HSE06 on r2SCAN geometries run on amorphous InGaZnO4 of low density (5.24 g/cm³), In atom (with a share of the trapped electrons; neighbours O at 2.10, 2.14, 2.16 and 2.55 Å; nearest metal Ga at 2.70 Å; 3.01 Å from the defect) at interstitial H (charge -1; as a hydroxyl; nearest metals Zn at 2.4 Å, Zn at 2.4 Å, Ga at 2.7 Å, In at 3.0 Å and Zn at 3.4 Å) (remark: such values missed their lab check, which had only other elements; a learned potential made the glass; metals trap two of the electrons, and in HSE06 such forms are almost never as stable as charge +1; includes a lasting rearrangement of the glass) finished: ¹¹⁵In NQCC (C_Q) = -333 MHz, electric field gradient asymmetry parameter = 0.22